MACE-MPA-0+D3(BJ) (machine-learned potential) run on yttrium scandium indium nitride YScInN3 (space group P3m1) finished: elastic constant C44 = 97.13 GPa
PBE run on BaSrHf2O6 (space group I-42m) finished: elastic constant C44 = 95.28 GPa, polycrystalline Poisson's ratio ν (Hill average) = 0.231, polycrystalline P-wave velocity = 6.028 km/s, polycrystalline transverse sound velocity = 3.566 km/s, θD^el = 483.9 K
MACE-MPA-0+D3(BJ) (machine-learned potential) run on ferroelectric LiNbO3 (space group R3c) finished: elastic constant C44 = 42.74 GPa, polycrystalline Poisson's ratio ν (Hill average) = 0.285, polycrystalline P-wave velocity = 6.157 km/s, polycrystalline transverse sound velocity = 3.375 km/s, θD^el = 506.7 K [experiment: C44 = 60 GPa (single crystal, constant field), Poisson's ratio = 0.25, longitudinal speed of sound = 6570 m/s, transverse speed of sound = 3.777 km/s (trigonal, single crystal, 293 K, Hill average of single-crystal constants, adiabatic, resonance), Debye temperature = 572.2 K (298 K, from elastic constants, Hill average from single-crystal elastic constants, ultrasonic pulse)]
PET-OMat-S (machine-learned potential) run on Pb2Si3Ge (space group P-6m2) finished: elastic constant C44 = 13.09 GPa, maximum zone-centre vibrational frequency of the computational cell = 410.8 cm-1, energy relative to the composition-weighted average of PbGe2 and PbSi2 in their P-6m2 forms = 14.09 meV/atom